Ge-Ge bond oxidation of Ge(SiH$_{3}$)$_{2}$(OH)-GeH$_{3}$ (SiGe cluster model) by peracetic acid in aqueous solution, +3 explicit H2O, 1 M etchant, 1-step oxidation
functional: LC-ωPBE-D3(BJ)/SMD//B3LYP-D4
remark: this method missed its lab check; ωB97M-V's barriers for Ge and SiGe are far above those from measured etch rates
per-bond log10 TST rate (rate in s⁻¹) for 1 M etchant at T = 25 °C: -12.6

an O vacancy near the interface of amorphous Al2O3 on bixbyite In2O3(001), 3.1 Å into the amorphous Al2O3 from interface 2, at a site bonded to 3 Al
functional: HSE06 hybrid DFT
remark: one site in one model
integrated spin density in charge state +1: 1 Bohr magnetons
nearest Al–Al spacing across the vacancy for q = +1: 3.77 Å
maximum on-site spin moment from Hirshfeld partitioning, on Al, charge state +1: 0.47 Bohr magnetons

monoclinic Ga$_{2}$O$_{3}$, Sn$_\text{Ga}$-C$_\text{O}$ pair, charge state -1, O site with 4 Ga neighbours at 1.87–2.07 Å and Ga site with 6 O neighbours at 1.94–2.07 Å
functional: r2SCAN meta-GGA
remark: such values missed their lab check
initial-state chemical shift of the oxygen 1s binding energy for one atom 2.2 Å from the centre of the defect, referenced to the perfect lattice: -0.58 eV
initial-state chemical shift of the oxygen 1s binding energy for one atom 2.3 Å from the centre of the defect, referenced to the perfect lattice: -0.78 eV
initial-state chemical shift of the oxygen 1s binding energy for one atom 2.4 Å from the centre of the defect, referenced to the perfect lattice: -0.27 eV
initial-state chemical shift of the oxygen 1s binding energy for one atom 2.6 Å from the centre of the defect, referenced to the perfect lattice: -0.23 eV
O 1s BE(defective) − BE(pristine), initial state only, single atom, 4th highest value of 4 kinds of site at 3.1 Å from the defect centre: -1.07 eV
O 1s BE shift vs. the defect-free crystal in the initial-state approximation (single atom 3.1 Å from the defect centre, 3rd highest in value of 4 environments at this distance): -0.58 eV

Si2N2O (space group Cmc21), B on Si's site, net spin 2 μB at charge +1 and 1 μB at charge 0
functional: DD-r²SCAN
remark: from an extrapolated curve; such barriers missed their lab check, and real ones can be far lower
height of the crossing point above the initial-state minimum in the configuration coordinate diagram, hole capture at q = 0: 0.00 eV

VSi2 (space group P6222), O migration by the interstitial mechanism, in the fastest direction, within the (001) plane, under 1 bar of O2, as if the solution stayed dilute and no compound formed
functional: RPBE + harmonic transition-state theory on rescaled r²SCAN geometries and vibrations
remark: not checked against measurements; a lower path may have been missed
log10 P (permeability in atoms/m/s, T = 100 °C): 5.0
log10 P (permeability in atoms/m/s, T = 400 °C): 10.4
log10 P (permeability in atoms/m/s, T = 800 °C): 13.0

a-In-Ga-O (cation ratio In:Ga = 1:2), Ga atom (bonded to 5 O; 2.31 Å from the defect) at interstitial H (charge -1; as a hydroxyl; nearest metals Ga at 2.3 Å, Ga at 2.5 Å, Ga at 2.5 Å, Ga at 2.6 Å and In at 3.0 Å)
functional: LAK on r²SCAN geometries
remark: such values missed their lab check; a learned potential made the glass; metals trap two of the electrons, and in HSE06 such forms are almost never as stable as charge +1; includes a lasting rearrangement of the glass
⁷¹Ga quadrupole coupling C_Q (eQV_zz/h): 16.1 MHz

polar orthorhombic HfO$_{2}$ (Pca2₁) with N on 3.12% of anion sites, charge-compensated by vacancies on 1.56% of O sites, Hf$_{32}$O$_{61}$N$_{2}$ cell, film with (001) orientation at -2% equibiaxial strain
functional: DFT-LDA
remark: not checked against measurements
average low-frequency dielectric constant at constant strain: 19.8
static dielectric constant perpendicular to the film plane at constant strain: 20.8
average ion-clamped dielectric constant ε$_{∞}$: 5.26
κ along the long axis a (static, fixed strain): 17.8
b-axis static k value at fixed strain: 20.8
ε$_{cc}$(0) at fixed strain, c being the polar axis: 20.8

amorphous In-Ga-Zn oxide (In:Ga:Zn = 1:1:4), O atom (bonded to 3 In and 2 Zn; to 2 In and 2 Zn without the defect; 2.57 Å from the defect) at an O vacancy holding one H (charge -1; as H on metal; the missing O was bonded to 1 In and 2 Zn; nearest metals Zn at 1.6 Å, Zn at 1.8 Å, In at 1.8 Å, Zn at 2.8 Å and In at 2.9 Å)
functional: LAK on r²SCAN geometries
remark: such values missed their lab check; a learned potential made the glass; metals trap two of the electrons, and in HSE06 such forms are almost never as stable as charge +1
electric quadrupole coupling constant C_Q of the O-17 nucleus: 1.44 MHz

reaction Ir(MeCp)(cod)* → Ir(cod)* + (MeCp)* on Ir(100), cod: 1,5-cyclooctadiene
functional: harmonic transition-state theory on RPBE//rev-vdW-DF2
remark: the path may rise further; only an estimate, as no saddle converged
log10 of the forward rate coefficient in s⁻¹ at 200 °C: 10.6
log10 of the forward rate coefficient in s⁻¹ at 300 °C: 11.0
log10 of the forward rate coefficient in s⁻¹ at 400 °C: 11.2
log10 of the site-normalized backward rate constant in s⁻¹ at unit coverages, 300 °C: -18.1
log10 of the probability of reaction per surface impingement from the gas at 300 °C: -8.0

O_i near the a-Al$_{2}$O$_{3}$/a-InGa$_{3}$Zn$_{2}$O$_{8}$ interface, 5.8 Å deep into amorphous InGa$_{3}$Zn$_{2}$O$_{8}$ (interface 1), Q = +2 bonded to 1 O, Q = -2 bonded to 1 Ga + 2 In + 1 Zn
functional: HSE06 hybrid DFT
remark: one site in one model; the defect moves or rebonds away from this site; its depth differs with its charge
integrated spin density in charge state -1: 1 Bohr magnetons
distance from the O atom to its nearest bonded neighbor, Ga, in the -1 charge state: 1.917 Å
Q(O) from IAO analysis, charge state -1: -0.90 e
maximum on-site spin moment from Hirshfeld partitioning, on O, charge state -1: 0.84 Bohr magnetons

single Re adatom on α-cristobalite SiO2(101) with 2.4 OSiMe3 and 2.4 OH per nm², without surface reaction
functional: HSE06+D3(BJ)//r²SCAN+rVV10
remark: the same calculation in r2SCAN+rVV10 missed its lab check; an atom lies within the surface; rests on an intact structure that is metastable against reacting with the surface
E$_{bind}$ vs. free atom (> 0 if bound): 0.57 eV

half-monolayer O on Mo(110), (2×1) structure with O in threefold-coordinated hollow sites, one impact of a neutral 35 eV Ar atom, 0° incidence, targeted 0.1 Å from the highest atom, which is O, passing 0.10 Å from O 1.1 Å over the top and 1.65 Å from Mo level with the top, 0 K slab
functional: r²SCAN molecular dynamics
remark: one trajectory, not a mean
maximum depth d$_{max}$ of Ar below the topmost host atom (negative above it): -1.35 Å
shortest distance reached between the projectile and any molybdenum atom: 2.29 Å
shortest distance reached between the projectile and any oxygen atom: 1.37 Å
highest recoil energy among the slab's molybdenum atoms: 11.24 eV
highest recoil energy among the slab's oxygen atoms: 21.45 eV

a-In-Ga-O (cation ratio In:Ga = 1:5), In atom (neighbours O at 2.08, 2.09, 2.15, 2.23, 2.38 and 2.40 Å; nearest metal Ga at 2.96 Å; 6.86 Å from the defect) at an O vacancy holding one H (charge 0; as H on metal; the missing O was bonded to 3 Ga; nearest metals Ga at 2.1 Å, Ga at 2.3 Å, Ga at 2.5 Å, Ga at 3.2 Å and In at 3.4 Å)
functional: HSE06 on r²SCAN geometries
remark: not checked against measurements; a learned potential made the glass; this method's Ga and In couplings were 30 to 70% too small in two measured radicals; the isotropic part lacks core polarization; this form is never the stable one in HSE06
¹¹⁵In hyperfine tensor average (A$_{xx}$ + A$_{yy}$ + A$_{zz}$)/3: 43.4 MHz
¹¹⁵In hyperfine interaction along the principal axis of weakest coupling: 42.8 MHz
intermediate-magnitude principal value of the ¹¹⁵In hyperfine tensor: 42.9 MHz
principal value of A(¹¹⁵In) with the largest magnitude: 44.6 MHz

As dangling bond backed by one each of As, Ga and In, with a NH$_{2}$ group added, near the interface of Al$_{2}$O$_{3}$ on As-terminated In$_{0.5}$Ga$_{0.5}$As(001), at a depth of 0.9 Å in In$_{0.5}$Ga$_{0.5}$As, measured from interface 1 between its upper As-terminated (001) face and Al$_{2}$O$_{3}$
functional: r2SCAN meta-GGA
remark: one site in one model; the site was built around H, so may be tight; a lower structure may be missing; the passivant also bonds to other atoms; its depth differs with its charge; not checked against measurements
binding energy relative to the gas-phase NH$_{2}$ radical (positive when bound), Fermi energy at the VBM of In$_{0.5}$Ga$_{0.5}$As: 2.83 eV
energy released on binding a free NH$_{2}$ radical, Fermi level at the middle of the In$_{0.5}$Ga$_{0.5}$As band gap: 2.73 eV
E$_{b}$ (positive = bound) vs. free NH$_{2}$ radical, E$_{F}$ = E$_{CBM}$ of In$_{0.5}$Ga$_{0.5}$As: 2.64 eV

amorphous In-Zn oxide (In:Zn = 1:5), O atom (bonded to 1 In and 4 Zn; 3.61 Å from the defect) at an O vacancy (charge 0; the missing O was bonded to 2 In and 2 Zn; nearest metals In at 1.2 Å, Zn at 2.0 Å, In at 2.5 Å, Zn at 2.7 Å and Zn at 3.6 Å)
functional: r2SCAN meta-GGA
remark: not checked against measurements; a learned potential made the glass; with the core hole its sign may differ
initial-state chemical shift of the O 1s binding energy from its mean in the defect-free film: 0.00 eV
initial-state O 1s core-level binding energy shift relative to the same atom in the defect-free structure: -0.01 eV

MgZn3Se4 (space group P-43m), Nb on Zn's site, an ordered alloy
functional: DD-RSH-CAM
d$_{min}$(Nb–Se), q = 0: 2.60 Å
displacement of Nb from the lattice site in charge state 0: 0.09 Å

reconstructed bare monoclinic HfO$_{2}$(001) with 2.8 nm⁻² of O sites then each taken by 2 Br, recoil ejection of HfBr2 from the surface, outward kick normal to the surface on all of HfBr$_{2}$ including shared ligands, 3 Hf-O and 2 Br-Hf bonds to the surface, Hf 2.47 Å below the highest atom, A = 1.06 nm², T = 0 K
functional: r²SCAN molecular dynamics
remark: not checked against measurements
estimated kinetic energy of outward center-of-mass motion of escaped HfBr$_{2}$O for a recoil of 12.62 eV: 1.40 eV
estimated kinetic energy of outward center-of-mass motion of escaped HfBr$_{2}$O for a recoil of 21.03 eV: 10.07 eV

ZrC (space group Fm$\bar{3}$m), Os$_\text{Zr}$
functional: RPBE on r²SCAN geometries
remark: not checked against measurements
Os impurity formation energy, referenced to bulk Os and bulk Zr: 4.18 eV

RhSi (space group Pnma), C$_\text{i}$, another low-lying configuration, carbon surrounded by 3 silicon and 2 rhodium atoms, 1.43 Å from the nearest rhodium position in the pristine host
functional: r²SCAN+rVV10 on rescaled r²SCAN geometries
remark: not checked against measurements
energy relative to r2SCAN's most stable site (C next to 3 Si and 2 Rh, host Si displaced off the lattice sites), without zero-point energy: 0.05 eV

germanium (space group Fd-3m) substitutionally doped with cadmium to 6.8×10²⁰ atoms/cm³ (1.56 atomic percent), neutral dopants in a periodic supercell, undoped r2SCAN lattice parameters, without SOC, CBM taken at L
functional: HSE06 on r²SCAN geometries
remark: not checked against measurements; the band is ill-defined at some k-points; the mass is rough, as the band is strongly mixed
doped-to-undoped band velocity ratio at the Fermi surface, corrected for supercell band folding: 0.96

CH$_{3}$OH* → CH$_{3}$O* + H* on Ru(10$\bar{1}$5) precovered with 2.2 tmm nm⁻², 1.35 nm² cell, tmm: trimethylenemethane
functional: RPBE//rev-vdW-DF2
remark: the layer rearranges into a lower form than its reference; the layer has a lower arrangement that the search missed; counts from the reactant's rearranged layer; the top may be too high, as its layer is in a higher form than the reactant's; the search may have missed a lower arrangement of the layer
activation barrier relative to the adsorbed reactant: 0.32 eV
activation energy of the reverse reaction from the separately adsorbed products: 1.10 eV

H-terminated Si(100)-(2×1) (one H per dimer atom), band of the symmetric stretch of H bonded to two B (the lower in wavenumber of 2 such; one mode per cell) at the reacting site after the step Si-H* + B2H6 → Si-B2H5* + H2, cell area 1.2 nm²
functional: rev-vdW-DF2
remark: the product may have lower forms
vibrational frequency in the harmonic approximation: 1946 1/cm

the aqueous cleavage of the Si-O bond of Si(OH)3-OB(OH)2 (a cluster model of borosilicate glass) by HF2⁻ with NH4⁺, 3 further explicit waters, etchant at 1 mol/L, its parts already together, associative path
functional: ωB97M-V/SMD//B3LYP-D4
remark: this method missed its lab check
free energy of the pre-reaction complex with respect to the isolated reactants at 25 °C: 8.4 kJ/mol
G$_{rel}$ of the 1st TS (forming Si–F bond, 25 °C, zero at separated reactants): 37.6 kJ/mol
G(first intermediate, adduct) − G(separated reactants) at 25 °C: 23.3 kJ/mol
G(TS2, 2 H transfers) − G(separated reactants) at 25 °C: 37.7 kJ/mol
G$_{rel}$ of intermediate 2 (adduct, 25 °C, reference: reactants at infinite separation): 27.2 kJ/mol
ΔG(TS3, Si–O cleavage) vs. separated reactants at 25 °C: 30.4 kJ/mol

monoclinic ZrO2 (space group P21/c), Nb on Zr's site next to interstitial F, charge +1, spin 1/2, about C1 symmetry, nucleus: F with 2 O at 2.11 to 2.36 Å and 3 Zr at 2.25 to 2.44 Å, part of the defect, 2.11 Å from the atom with the most spin
functional: DD-PBE0 on HSE06 geometries
remark: a lower, rearranged state exists
¹⁹F isotropic hfc constant: 300 MHz
¹⁹F axial hyperfine parameter (A∥ − a$_{iso}$)/2: 178 MHz
N↑ − N↓ in the atom's Voronoi cell: 0.090 electrons

adsorbed Ru(CO)$_{5}$ splitting into adsorbed Ru(CO)$_{4}$ and adsorbed CO on the Al-terminated (100) facet of RuAl, precovered with 3.1 CH$_{3}$CH(CH$_{2}$)CH$_{3}$ nm⁻², surface cell area 1.61 nm²
functional: rev-vdW-DF2
Ru-C bond length in the transition state (breaking bond): 2.74 Å
magnitude of the TS imaginary frequency with the slab atoms held fixed: 65 1/cm
net adsorbate charge at the transition state from Bader analysis: -2.67 e
ZPE correction to the forward barrier: -0.03 eV

reaction AlH3(N(CH3)3)* → AlH3* + N(CH3)3* on Al/Ni-terminated NiAl(110) precovered with 2.4 dmap per nm², 1.64 nm² cell, dmap: 1-dimethylamino-2-propoxide
functional: RPBE//rev-vdW-DF2
remark: the layer has a lower arrangement that the search missed; the barrier may be far too high, as the path may not begin at the reactant's lowest pose; any barrier to entering the layer is left out
E$_{TS}$ relative to the gas-phase reactant: 0.45 eV

homogeneous gas reaction in which Pt(CH$_{3}$)$_{2}$(CO) oxidatively adds HI to afford PtH(CH$_{3}$)$_{2}$I(CO)
functional: ωB97M-V on a saddle from the learned potential OrbMol-v2
remark: not checked against measurements; DFT didn't confirm this saddle
ΔE$_{el}$(separated reactants → TS) for step 2 of 2 on the singlet potential energy surface: -59.2 kJ/mol

the aqueous cleavage of the Si-C bond of Si(CH3)(OH)2-CH3 (a cluster model of a low-k organosilicate) by OH⁻, 3 further explicit waters, etchant at 1 mol/L, associative path
functional: LC-ωPBE-D3(BJ)/SMD//B3LYP-D4
remark: this method missed its lab check; the change with temperature is unreliable; B3LYP-D4 and ωB97M-V disagree, so the saddle may be misplaced
per-bond log10 TST rate (rate in s⁻¹) for 1 M etchant at T = 80 °C: -11.1

2H-AlN, Ti$_\text{Al}$, charge 0, spin 1/2, about Cs symmetry, nucleus: N with 3 Al at 1.86 to 1.88 Å and 1 Ti at 2.00 Å, 2.0 Å from the atom with the most spin, mean of 2 alike
functional: r²SCAN on HSE06 geometries
e²Qq/h (¹⁴N): -0.53 MHz
N↑ − N↓ in the atom's Voronoi cell: 0.021 electrons

additional palladium atom in the amorphous Zr$_{41}$Si$_{11}$N$_{48}$ matrix, initially placed in the largest voids and relaxed, averaged over sites
functional: RPBE on r²SCAN geometries
remark: not checked against measurements; a learned potential made the glass
formation energy in the Pd-rich limit (bulk Pd reference): -0.01 eV

one additional N atom incorporated in an amorphous Ta$_{50}$C$_{25}$N$_{25}$ matrix, single cell, most stable site, neighbours Ta 2.02, 2.06, 2.12, 2.27, 2.58 Å
functional: r2SCAN meta-GGA
remark: a most stable site has a host atom moved to another place, and a lower one may have been missed; a learned potential made the glass
lowest of the three N vibrational frequencies with host atoms fixed: 372 1/cm
frozen-host N vibrational frequency ν$_{2}$ (second of three in ascending order): 492 1/cm
vibrational frequency ν$_{max}$ of N (highest of 3 modes, fixed host): 718 1/cm

gaseous Mo(iPrCp)2, name: bis(isopropylcyclopentadienyl)molybdenum
functional: G0W0@ωB97X-D3(BJ)//ωB97X-D3(BJ)
remark: not checked against measurements
binding energy of the occupied level numbered 7 from the HOMO, degenerate sets counted once: 9.1 eV
binding energy of the occupied level numbered 8 from the HOMO, degenerate sets counted once: 9.4 eV
binding energy of the occupied level numbered 9 from the HOMO, degenerate sets counted once: 9.6 eV
binding energy of the occupied level numbered 10 from the HOMO, degenerate sets counted once: 11.7 eV
binding energy of the occupied level numbered 11 from the HOMO, degenerate sets counted once: 11.8 eV
binding energy of the occupied level numbered 12 from the HOMO, degenerate sets counted once: 12.0 eV